DFT results

PET-OMAD-S (machine-learned potential) run on V9Mo2 (space group #12) finished: formation energy = -0.06 eV/atom
r2SCAN run on Sr2Pd2SiGe5 (space group #38) finished: formation energy = -0.56 eV/atom
SevenNet-0 (machine-learned potential) run on Ba3In2As3P (space group #8) finished: formation energy = -0.83 eV/atom
PBEsol run on Ti3NbCo4Cu2 (space group #38) finished: formation energy = -0.21 eV/atom
r²SCAN+rVV10 run on WMoO6 (space group #6), two-dimensional crystal, 1 layer finished: formation energy = -2.14 eV/atom
PBEsol run on GeSi3 (space group Pmmn) finished: formation energy = 0.01 eV/atom
LDA run on Ba3Pd4Zn4 (space group #217) (remark: doubtful: it includes the strain energy of another functional's geometry) finished: formation energy = -0.46 eV/atom
r2SCAN run on Ti6RuFe (space group I4/mmm) finished: formation energy = -0.22 eV/atom
PBEsol run on IrPd2Sn4 (space group #166) finished: formation energy = -0.39 eV/atom
MS1 run on Rh2CoSn (space group #139) (remark: doubtful: it includes the strain energy of another functional's geometry) finished: formation energy = -0.37 eV/atom
HSE06 run on ScZrS (space group #129) (remark: doubtful: it includes the strain energy of another functional's geometry) finished: formation energy = -1.31 eV/atom
HSE06+D3(BJ) run on NbW2MoS8 (space group #6) (remark: doubtful: it includes the strain energy of another functional's geometry) finished: formation energy = -1.08 eV/atom
r2SCAN run on OsTlO3 (space group #148) (remark: doubtful: it includes the strain energy of another functional's geometry) finished: formation energy = -0.96 eV/atom
LDA run on Sr2LaYO8 (space group #8) (remark: doubtful: it includes the strain energy of another functional's geometry) finished: formation energy = -2.65 eV/atom
WC run on Nb4Pt (space group Fmmm) (remark: doubtful: it includes the strain energy of another functional's geometry) finished: formation energy = -0.23 eV/atom
LDA run on AgCu2GaS4 (space group #31) (remark: doubtful: it includes the strain energy of another functional's geometry) finished: formation energy = -0.37 eV/atom
HSE06 run on K2CuNbSe4 (space group #70) (remark: doubtful: it includes the strain energy of another functional's geometry) finished: formation energy = -1.07 eV/atom
rev-vdW-DF2 run on WMo2STe3Se2 (space group #8) finished: formation energy = -0.46 eV/atom
HSE06 run on Sc4IrNi2 (space group R-3m) (remark: doubtful: it includes the strain energy of another functional's geometry) finished: formation energy = -0.66 eV/atom
r2SCAN run on Co4Ag4Cu3Ru (space group Cm) finished: formation energy = 0.31 eV/atom
vdW-DF3-opt2 run on Ba2CP2Br2 (space group #12) finished: formation energy = -1.23 eV/atom
PBEsol run on Hf3ZrNi4Ga2Bi2 (space group #5) finished: formation energy = -0.54 eV/atom
LDA run on Hf2TiGe2 (space group #127) (remark: doubtful: it includes the strain energy of another functional's geometry) finished: formation energy = -0.76 eV/atom
WC run on In4AsNSb2 (space group Pm) (remark: doubtful: it includes the strain energy of another functional's geometry) finished: formation energy = 0.06 eV/atom
r²SCAN+D3(BJ) run on HfSeTe (space group #6), two-dimensional crystal, 1 layer finished: formation energy = -1.17 eV/atom
r2SCAN run on Mg5IrPd4 (space group P4/mmm) finished: formation energy = -0.66 eV/atom
AM05 run on SnGe3STeSe2 (space group #6) finished: formation energy = -0.26 eV/atom
r²SCAN+rVV10 run on GaB3N3P (space group P3m1) finished: formation energy = -0.46 eV/atom
PET-OMat-S (machine-learned potential) run on FeRu3Co2Ni2 (space group Fmm2) finished: formation energy = 0.13 eV/atom
PET-OMAD-S (machine-learned potential) run on ScInN2 (space group Pmc21) finished: formation energy = -0.89 eV/atom
LDA run on ZnIn8 (space group #139) (remark: doubtful: it includes the strain energy of another functional's geometry) finished: formation energy = 0.05 eV/atom
MACE-MPA-0 (machine-learned potential) run on La4Ag6CuNi (space group #42) finished: formation energy = -0.27 eV/atom